formula & space group & system & theory & walk-off of the best phase-matched direction at 1064 nm [degrees] & birefringence at 1064 nm & shortest phase-matched harmonic [nm] \\
\hline
gallium(III) iodate (Ga(IO3)3) & P63 & wavelength: 1064 & crystal optics for second-harmonic generation (r2SCAN's bands, shifted to HSE06's gap) & 3.1 & 0.091 & 366 \\
BiO(IO3) & Pca21 & wavelength: 1064 & crystal optics for second-harmonic generation (r2SCAN+D4's bands, shifted to HSE06's gap) & 2.8 & 0.110 & 445 \\
Ba5Nb2O10 & Cmc21 & wavelength: 1064 & crystal optics for second-harmonic generation (r2SCAN's bands, shifted to HSE06's gap) & 1.1 & 0.058 & 458 \\